First-principles data

| Formula | Space group | Case | Functional | Bulk modulus [GPa] | measured |
|---|---|---|---|---|---|
| MoTa | Cmmm, no. 65 | - | DFT (PBE) | 226 | - |
| Al3As5GaIn | R3m, no. 160 | - | PET-MAD-S 1.6 (machine-learned potential) | 64 | - |
| BGaP2 | P-4m2, no. 115 | - | SevenNet-0 (machine-learned potential) | 98 | - |
| chalcopyrite-type P2SnZn | - | - | DFT (r2SCAN) | 74 | bulk modulus = 69.4 GPa (chalcopyrite, 298 K) |
| Na2GaAlO4 | C2/m | - | DFT (PBEsol) | 134 | - |
| AsNb4P3 | C2, no. 5 | - | PET-MAD-S 1.6 (machine-learned potential) | 168 | - |
| Ba2O9SrZr3 | P-3m1, no. 164 | - | rigid-ion Morse (force field) | 181 | - |
| L12 ScIr3 | Pm-3m | - | PET-OMat-S (machine-learned potential) | 219 | - |
| Ag3Cu3Sn2 | P-6m2, no. 187 | - | MACE-MPA-0 (machine-learned potential) | 78 | - |
| TaW | Cmmm, no. 65 | - | SevenNet-l3i5 (machine-learned potential) | 251 | - |
| TaNb3N4 | Pmm2 | - | PET-MAD-S 1.6 (machine-learned potential) | 292 | - |
| AlCu2GaO4 | P312, no. 149 | - | MACE-MPA-0 (machine-learned potential) | 149 | - |
| CrO8Ta3 | Immm, no. 71 | - | SevenNet-l3i5 (machine-learned potential) | 181 | - |
| Ge2La3N3O4 | I-4m2, no. 119 | - | PET-OMAD-S (machine-learned potential) | 202 | - |
| osbornite (NTi) | - | - | DFT (r2SCAN) | 295 | bulk modulus = 318 GPa (rock-salt) |
| C3Si2Sn | P3m1, no. 156 | - | PET-OMAD-S+D3(BJ) (machine-learned potential) | 185 | - |
| CoFeNiPb | F-43m, no. 216 | - | EAM (force field) | 127 | - |
| wurtzite AsGa | P6_3mc, no. 186 | - | GFN1-xTB (tight binding) | 54 | AsGa (zincblende, F-43m): bulk modulus = 78.4 GPa |
| BAlAsSb | R3m | - | PET-OMat-S (machine-learned potential) | 76 | - |
| CuFe | P-6m2, no. 187 | - | SevenNet-0 (machine-learned potential) | 125 | - |
| NbO6Rb2Ta | Fm-3m, no. 225 | - | PET-OMAD-S (machine-learned potential) | 189 | - |
| S3TeZn4 | P3m1, no. 156 | - | r2SCAN+D3(BJ) | 71 | - |
| AgCuIn4 | I422, no. 97 | - | MACE-MPA-0 (machine-learned potential) | 54 | - |
| CoFePt | P3m1, no. 156 | - | EAM (force field) | 177 | - |
| Bi2F8NaRb | P2/m, no. 10 | - | DFT (PBEsol) | 48 | - |
| AlInP2 | P3m1, no. 156 | - | PET-MAD-S 1.6 (machine-learned potential) | 72 | - |
| GaMgN4SnY | Pm, no. 6 | - | DFT (PBEsol) | 129 | - |
| AlSb | F-43m, no. 216 | - | DFT (PBE) | 50 | bulk modulus = 59.3 GPa (single crystal, 300 K) |
| AgCuSn | I4/mmm, no. 139 | - | DFT (PBEsol) | 100 | - |
| Ru2PdNiSi4 | Pm | - | MACE-MPA-0 (machine-learned potential) | 172 | - |
| BaO3Sr2 | P-3m1, no. 164 | - | RPBE | 72 | - |
| PSn | Fm-3m, no. 225 | keeping the SnAs lattice | PET-OMat-S (machine-learned potential) | 40 | - |